{"compound": "KAg2NbSe4", "space_group": "Ama2, no. 40", "method": "r2SCAN+rVV10", "n(Se 4p) per atom summed over filled states": 4.6, "centre of gravity of the occupied Se 4p states with respect to the top of the valence band [eV]": -2.51}
{"compound": "Mn3F10", "space_group": "P-1, no. 2", "method": "r2SCAN+U", "n(Mn 3d) per atom summed over filled states": 4.7, "centre of gravity of the occupied Mn 3d states with respect to the top of the valence band [eV]": -4.75, "n(F 2p) per atom summed over filled states": 5.6, "centre of gravity of the occupied F 2p states with respect to the top of the valence band [eV]": -4.48}
{"compound": "MgPtAu", "space_group": "Cm", "method": "r²SCAN", "n(Pt 5d) per atom summed over filled states": 9.3, "DOS-weighted average of E − EF over occupied Pt 5d states [eV]": -2.97, "n(Au 5d) per atom summed over filled states": 9.8, "DOS-weighted average of E − EF over occupied Au 5d states [eV]": -4.89}
{"compound": "FeSb2O3Br2", "space_group": "P-1", "method": "r2SCAN+U+rVV10", "n(Fe 3d) per atom summed over filled states": 6.2, "centre of gravity of the occupied Fe 3d states with respect to the top of the valence band [eV]": -3.38, "n(Sb 5s) per atom summed over filled states": 1.6, "centre of gravity of the occupied Sb 5s states with respect to the top of the valence band [eV]": -7.06, "n(Sb 5p) per atom summed over filled states": 1.6, "centre of gravity of the occupied Sb 5p states with respect to the top of the valence band [eV]": -4.15}
{"compound": "SrPt4As6", "space_group": "C2/c, no. 15", "method": "r²SCAN", "n(Pt 5d) per atom summed over filled states": 8.9, "centre of gravity of the occupied Pt 5d states with respect to the top of the valence band [eV]": -3.58, "n(As 4s) per atom summed over filled states": 1.7, "centre of gravity of the occupied As 4s states with respect to the top of the valence band [eV]": -11.23, "n(As 4p) per atom summed over filled states": 3.5, "centre of gravity of the occupied As 4p states with respect to the top of the valence band [eV]": -3.70}
{"compound": "Zr2RuZn", "space_group": "P4/mmm, no. 123", "method": "r²SCAN", "n(Zr 4d) per atom summed over filled states": 3.2, "DOS-weighted average of E − EF over occupied Zr 4d states [eV]": -2.34, "n(Ru 4d) per atom summed over filled states": 7.3, "DOS-weighted average of E − EF over occupied Ru 4d states [eV]": -2.84, "n(Zn 3d) per atom summed over filled states": 9.9, "DOS-weighted average of E − EF over occupied Zn 3d states [eV]": -7.40}
{"compound": "Cu5In", "space_group": "P4/mmm, no. 123", "method": "r²SCAN", "n(Cu 3d) per atom summed over filled states": 9.8, "DOS-weighted average of E − EF over occupied Cu 3d states [eV]": -3.05, "n(In 5s) per atom summed over filled states": 1.2, "DOS-weighted average of E − EF over occupied In 5s states [eV]": -6.48, "n(In 5p) per atom summed over filled states": 2.6, "DOS-weighted average of E − EF over occupied In 5p states [eV]": -4.17}
{"compound": "Mg2HfCo9", "space_group": "R-3m, no. 166", "method": "r²SCAN", "n(Hf 5d) per atom summed over filled states": 3.2, "DOS-weighted average of E − EF over occupied Hf 5d states [eV]": -2.84, "n(Co 3d) per atom summed over filled states": 7.8, "DOS-weighted average of E − EF over occupied Co 3d states [eV]": -2.78}
{"compound": "In3Sn3Se8", "space_group": "R-3m, no. 166", "method": "r2SCAN+rVV10", "n(Se 4p) per atom summed over filled states": 4.5, "DOS-weighted average of E − EF over occupied Se 4p states [eV]": -3.07}
{"compound": "TlScP2S7", "space_group": "C2", "method": "r2SCAN+rVV10", "n(Tl 6s) per atom summed over filled states": 2.0, "centre of gravity of the occupied Tl 6s states with respect to the top of the valence band [eV]": -4.02, "n(Tl 6p) per atom summed over filled states": 0.7, "n(Sc 3d) per atom summed over filled states": 1.6, "n(P 3p) per atom summed over filled states": 2.8, "n(S 3p) per atom summed over filled states": 4.5}
{"compound": "C14H32N6", "space_group": "P-1, no. 2", "method": "r2SCAN+rVV10", "n(C 2p) per atom summed over filled states": 2.9, "centre of gravity of the occupied C 2p states with respect to the top of the valence band [eV]": -5.75, "n(H 1s) per atom summed over filled states": 0.7, "centre of gravity of the occupied H 1s states with respect to the top of the valence band [eV]": -5.77, "n(N 2p) per atom summed over filled states": 3.7, "centre of gravity of the occupied N 2p states with respect to the top of the valence band [eV]": -4.32}
{"compound": "Sc3RuRh2Ge3", "space_group": "Amm2, no. 38", "method": "r²SCAN", "n(Ge 4s) per atom summed over filled states": 1.4, "DOS-weighted average of E − EF over occupied Ge 4s states [eV]": -9.29, "n(Ge 4p) per atom summed over filled states": 3.1, "DOS-weighted average of E − EF over occupied Ge 4p states [eV]": -3.19}
{"compound": "Ti4CNS2", "space_group": "P-3m1, no. 164", "method": "r²SCAN", "n(S 3p) per atom summed over filled states": 4.6, "DOS-weighted average of E − EF over occupied S 3p states [eV]": -5.32}
{"compound": "CeYSeS", "space_group": "R3m, no. 160", "method": "r²SCAN", "n(S 3p) per atom summed over filled states": 4.5, "DOS-weighted average of E − EF over occupied S 3p states [eV]": -5.24}
{"compound": "Cs2YGaI6", "space_group": "Fm-3m, no. 225", "method": "r2SCAN+rVV10", "n(I 5p) per atom summed over filled states": 5.4, "centre of gravity of the occupied I 5p states with respect to the top of the valence band [eV]": -1.96}
{"compound": "PbPdH2F8", "space_group": "C2/m, no. 12", "method": "r2SCAN+rVV10", "n(Pb 6s) per atom summed over filled states": 1.9, "centre of gravity of the occupied Pb 6s states with respect to the top of the valence band [eV]": -5.14, "n(Pb 6p) per atom summed over filled states": 0.6, "centre of gravity of the occupied Pb 6p states with respect to the top of the valence band [eV]": -3.82, "n(Pd 4d) per atom summed over filled states": 7.6, "centre of gravity of the occupied Pd 4d states with respect to the top of the valence band [eV]": -3.69}